[r2SCAN+rVV10 with HSE06 band edges] trigonal MgBr2(0001)/cubic AlP(110) heterointerface: valence offset (film less substrate) = -1.70 eV, conduction offset (film less substrate) = 1.49 eV
[r2SCAN+rVV10 with HSE06 band edges] SiO2(100) (P41212)/trigonal GeO2(10-11) heterointerface: valence offset (film less substrate) = 0.358 eV, conduction offset (film less substrate) = 2.48 eV
[r2SCAN+rVV10 with HSE06 band edges] cubic CsF(100)/tetragonal Ba2SnO4(001) heterointerface: valence offset (film less substrate) = -2.79 eV, conduction offset (film less substrate) = 0.132 eV
[r2SCAN+rVV10 with HSE06 band edges] trigonal SiO2(10-10)/chalcopyrite CaGeN2(100) heterointerface: valence offset (film less substrate) = -2.47 eV, conduction offset (film less substrate) = 1.38 eV
[r2SCAN+rVV10 with HSE06 band edges] Pnma NaMgF3(010) on P-62m CaP(10-10), fit 2: valence offset (film less substrate) = -7.36 eV, conduction offset (film less substrate) = 1.23 eV
[r2SCAN+rVV10 with HSE06 band edges] P42/nmc ZrO2(100) on P42/nmc HfO2(100), fit 3: valence offset (film less substrate) = -0.132 eV, conduction offset (film less substrate) = -0.745 eV
[r2SCAN+rVV10 with HSE06 band edges] P63mc BeO(10-10) on Pmc21 AlGaN2(010) [wurtzite (10-10)]: valence offset (film less substrate) = -1.71 eV, conduction offset (film less substrate) = 3.50 eV
[r2SCAN+rVV10 with HSE06 band edges] Fm-3m SrF2(110) on Pnma Bi2S3(100): valence offset (film less substrate) = -3.21 eV, conduction offset (film less substrate) = 4.23 eV
[r2SCAN+rVV10 with HSE06 band edges] cubic NaCl(100)/tetragonal K2PtCl4(111) heterointerface: valence offset (film less substrate) = -1.46 eV, conduction offset (film less substrate) = 2.16 eV
[r2SCAN+rVV10 with HSE06 band edges] olivine-type BeAl2O4(101)/orthorhombic MgSiN2(010) heterointerface: valence offset (film less substrate) = -1.34 eV, conduction offset (film less substrate) = 1.47 eV
[r2SCAN+rVV10 with HSE06 band edges] rhombohedral CaCO3(10-11)/α-SnWO4(100) heterointerface: valence offset (film less substrate) = -1.30 eV, conduction offset (film less substrate) = 4.05 eV
[r2SCAN+rVV10 with HSE06 band edges] cubic RbF(100)/cubic PbTiO3(100) heterointerface: valence offset (film less substrate) = -3.43 eV, conduction offset (film less substrate) = 1.61 eV
[r2SCAN+rVV10 with HSE06 band edges] SnSe(100) (Pnma)/orthorhombic BaCu2Se2(101) heterointerface, lattice match 2: valence offset (film less substrate) = -0.423 eV, conduction offset (film less substrate) = -1.13 eV
[r2SCAN+rVV10 with HSE06 band edges] Fm-3m BaSe(100) on P21/m Zn3Mo2O9(001): valence offset (film less substrate) = 2.11 eV, conduction offset (film less substrate) = 0.370 eV
[r2SCAN+rVV10 with HSE06 band edges] hexagonal AlN(10-10)/cubic BP(100) heterointerface: valence offset (film less substrate) = -2.18 eV, conduction offset (film less substrate) = 1.51 eV
[r2SCAN+rVV10 with HSE06 band edges] zinc-blende ZnTe(110)/cubic InAs(110) heterointerface: valence offset (film less substrate) = -0.145 eV, conduction offset (film less substrate) = 1.60 eV
[r2SCAN+rVV10 with HSE06 band edges] tetragonal ZrO2(001)/cubic LiCl(100) heterointerface: valence offset (film less substrate) = -0.258 eV, conduction offset (film less substrate) = -2.46 eV
[r2SCAN+rVV10 with HSE06 band edges] cubic NaBr(110)/α-Nd2S3(101) heterointerface, lattice match 2 (remark: 4f levels left out): valence offset (film less substrate) = -2.54 eV, conduction offset (film less substrate) = 1.37 eV
[r2SCAN+rVV10 with HSE06 band edges] cubic LiBr(100)/tetragonal SrTiN2(001) heterointerface: valence offset (film less substrate) = -0.810 eV, conduction offset (film less substrate) = 3.41 eV
[r2SCAN+rVV10 with HSE06 band edges] monoclinic HfS3(001)/InSe(0001) (P63/mmc) heterointerface: valence offset (film less substrate) = -0.813 eV, conduction offset (film less substrate) = 0.00267 eV
[r2SCAN+rVV10 with HSE06 band edges] tetragonal MgF2(101)/rutile CoF2(101) heterointerface: valence offset (film less substrate) = -3.06 eV, conduction offset (film less substrate) = 1.60 eV
[r2SCAN+rVV10 with HSE06 band edges] cubic KCl(100)/tetragonal SrAu2O4(112) heterointerface: valence offset (film less substrate) = -0.379 eV, conduction offset (film less substrate) = 3.09 eV
[r2SCAN+rVV10 with HSE06 band edges] monoclinic Ga2O3(100)/monoclinic Al2O3(100) heterointerface: valence offset (film less substrate) = -0.555 eV, conduction offset (film less substrate) = -3.03 eV; vs measured: the interface of Al2O3 with Ga2O3: valence band offset 0.86 eV (Al2O3's edge is the higher, single crystal, Al2O3 by PVD, XPS Kraut method); the interface of Ga2O3 with Al2O3: conduction band offset 2.23 eV (Al2O3's edge is the higher, film, ALD Al2O3, type I, error 0.6 eV, XPS and REELS gaps)
[r2SCAN+rVV10 with HSE06 band edges] monoclinic Cu2SiSe3(010)/SiC(110) (F-43m) heterointerface: valence offset (film less substrate) = 1.05 eV, conduction offset (film less substrate) = 0.235 eV